Q: What does GFN1-xTB (tight binding) give for SbB5P6 [Amm2] (same cell size and shape as AlB5P6)?
A: The density of states within about 0.4 eV of the Fermi level is 0.308 states/eV per atom.

Task: estimate the LDA result for ordered Sb2Se0.5S0.5 [P-3m1] (remark: doubtful).
Answer: density of states within about 0.4 eV of the Fermi level 0.456 states/eV per atom

Task: estimate the LDA result for In3B5N8 [P3m1].
Answer: density of states within about 0.4 eV of the Fermi level 0.254 states/eV per atom

Q: What does PBE give for TiVO4 [Pc] (+1.5% uniaxial deformation along [001])?
A: The density of states within about 0.4 eV of the Fermi level is 0.346 states/eV per atom, the spin polarisation near the Fermi level is 90.05 %, the largest spin moment on one atom is 0.752 μB, the energy relative to the unstrained cell is 1.402 meV/atom and the uniaxial stress, positive in tension is 2.992 GPa.